BEEF-vdW gives a neutral Sr-on-Sb antisite in BaSrAgSb in F-43m (32-atom cell, from the pure elements) (remark: doubtful: it includes the strain energy of another functional's geometry) an E_form of 3.89 eV.
HSE06+D3 gives a free-standing 2D crystal of monoclinic Pt1 S1 Se3 Sn1 in Cm, #8 (2 layers) a cleavage energy Ecl of 0.27 J/m².